Computed values

| Compound | Case | Functional | Remark | Result |
|---|---|---|---|---|
| (111)-oriented germanium in which every top surface atom carries one H atom | etch step (*Ge)3GeH + HF(g) + HF(g) → (*Ge)3GeF + HF(g) + H2(g) (HF replacing H, with a second HF as the proton's relay), lateral cell size: 1.25 nm² | r2SCAN+rVV10 | - | Ge-F distance at the transition state (a bond that the reaction forms) 2.31 Å; F-H distance at the transition state (a bond that the reaction forms) 1.11 Å; H-H distance at the transition state (a bond that the reaction forms) 0.86 Å; F-H distance at the transition state (a bond that the reaction breaks, shorter of two) 1.17 Å; F-H distance at the transition state (a bond that the reaction breaks, longer of two) 1.41 Å; Ge-H distance at the transition state (a bond that the reaction breaks) 1.87 Å |
| (100)-(2×1) Si0.5Ge0.5 with one F on each dimer atom | etch step F(g) → F (on the site's own Ge), with none of the surface's bonds parted (the first reaction of F• near the Ge-Ge back bond of (*Ge)2GeF2; once the site has reacted with 1 F2), in-plane supercell area: 1.22 nm2 | r2SCAN+rVV10 | its electronic state is in doubt; one random arrangement of the alloy; the etchant has already bound at the start; the saddle may be that of another motion | Ge-F distance at the transition state (a bond that the reaction forms) 2.04 Å; lower bound on the transition state's imaginary frequency 203 cm-1 |
| Si(111) with a full layer of H, one on each top Si atom | etch step (*Si)GeBr3 + HF(g) → *SiH + GeBr3F(g) (HF breaking the last Ge-Si back bond), in-plane supercell area: 1.15 nm2 | r2SCAN+rVV10 | - | Ge-F distance at the transition state (a bond that the reaction forms) 1.98 Å; Si-H distance at the transition state (a bond that the reaction forms) 1.71 Å; F-H distance at the transition state (a bond that the reaction breaks) 1.34 Å; Ge-Si distance at the transition state (a bond that the reaction breaks) 2.87 Å; lower bound on the transition state's imaginary frequency 969 cm-1 |